W3TeSe5 (Cmc21) was studied in HSE06, where its calculated smallest direct band-gap energy E_g,dir equals 1.70 eV and its calculated band gap in the presence of spin-orbit coupling equals 1.28 eV.
Within r2SCAN, the (110) surface of Mg7HgCd16Zn8O32 (C2/m) is found to have a γ_surf of 0.70 J m⁻².
Within r2SCAN, Rb2Zn2ThSeS4 (C2/m) is found to have a magnetic moment of 0.00 μB/atom.
Within r²SCAN, from the Fermi surface, Ru2VGa (Fm-3m) is found to have a mean intraband plasma frequency of 2.13 eV.
Within r2SCAN, neodymium aluminum oxide (NdAlO3) (I4/mcm) is found to have a mass density of 6.88 g/cm3 and an E_hull (compound itself excluded from the hull) of -71 meV/atom. Experimentally, NdAlO3 (perovskite, R-3c) has a density of 6.89 g/cm³ (from unit-cell volume).
lithium niobium oxide (Li8NbO6) (P-1) was studied in r2SCAN, where its formation enthalpy equals -2.19 eV per atom.
TiV3O4 (P-4m2) was studied in r2SCAN, where its mass density equals 5.66 g/cm3, its E_hull (compound itself excluded from the hull) equals 174 meV/atom, its atomization energy per atom equals 6.02 eV per atom and its N(E_F) equals 0.35 per eV per atom.
Within HSE06 with spin-orbit coupling, aluminum tin telluride (Al2SnTe4) (I422) is found to have a difference between the direct and fundamental band gaps (HSE06+SOC) of 0.11 eV and a HSE06 band gap reduction due to spin-orbit coupling of 0.27 eV.
Within r2SCAN, the (013) surface of orthorhombic TiNiSi (Pnma) (no spin) is found to have a γ_surf of 2.47 J m⁻².
hafnium platinum antimonide (Hf3Pt3Sb4) (I-43d) was studied in HSEsol, where its calculated smallest direct band-gap energy E_g,dir equals 1.53 eV, its calculated band gap in the presence of spin-orbit coupling equals 1.15 eV, its mass density equals 13.26 g/cm3 and its E_hull (compound itself excluded from the hull) equals 46 meV/atom.
scandium titanium tantalum carbide (Sc3TiTa4C8) (C2/m) was studied in r2SCAN, where its formation enthalpy equals -0.85 eV per atom.
Gd16Si8O37 (P1) was studied in r2SCAN (remark: the magnetic order is undecided), where its magnetic moment equals 0.23 μB/atom.
Within r2SCAN, nickel cobalt gallium oxide (Ni4Co4Ga3O16) (P-4m2) is found to have a mass density of 5.89 g/cm3, an E_hull (compound itself excluded from the hull) of 31 meV/atom, an atomization energy per atom of 4.82 eV per atom and a N(E_F) of 0.22 per eV per atom.
The (211) face of barium calcium hydride (BaCaH4) (P21/c) was studied in r2SCAN, where its γ_surf equals 0.49 J m⁻².
Within r²SCAN+rVV10, Ca4LaAsTe4 (I4/m) is found to have a mass density of 4.67 g/cm3, an E_hull (compound itself excluded from the hull) of 46 meV/atom and an atomization energy per atom of 4.48 eV per atom.
ZnAlSbTe (Cc) was studied in r2SCAN, where its r2SCAN high-frequency relative permittivity equals 9.32.
Within r2SCAN, nickel copper oxide (Ni9Cu3O) (P-31m) is found to have a mass density of 8.86 g/cm3, an E_hull (compound itself excluded from the hull) of 111 meV/atom, an atomization energy per atom of 4.41 eV per atom and a N(E_F) of 0.68 per eV per atom.
Within r2SCAN, niobium oxide (Nb3O7) (C2/m) (remark: the magnetic order is undecided) is found to have a maximum on-site magnetic moment of 0.19 μ_B, a magnetisation μ_0M of 0.05 T and an absolute spin polarisation at the Fermi level of 0.00 %.
Within r²SCAN+rVV10, Li2MgSnS4 (Pc) is found to have a volume of 22.0 Å³ per atom.
Ca2TiO4 (Pbca) was studied in r2SCAN, where its shear elastic modulus equals 68 GPa and its Young's modulus (Y) equals 177 GPa.
The (011) face of tungsten molybdenum carbide (W2Mo2C3) (Pmn21) was studied in r2SCAN, where its γ_surf equals 3.18 J m⁻².
Within r2SCAN, Sr2Pd14C (P3m1) (no spin) is found to have a mass density of 10.28 g/cm3, an atomization energy per atom of 4.19 eV per atom and a N(E_F) of 0.604 per eV per atom.
Within r2SCAN, Mo3Pt3C (C2/m) is found to have a bulk modulus B of 282 GPa.
Within r2SCAN, Si2PNCl2 (P3) is found to have a shear elastic modulus of 6 GPa and a Young's modulus (Y) of 14 GPa.